Computed values

| crystal | space group | system | method | calculated Kane energy of the transition across the least direct gap [eV] |
|---|---|---|---|---|
| La2S2Se | Pnma, orthorhombic | gap: HSE06, wavelength: 589, thickness: 500 | r²SCAN+D4 | 0.00 |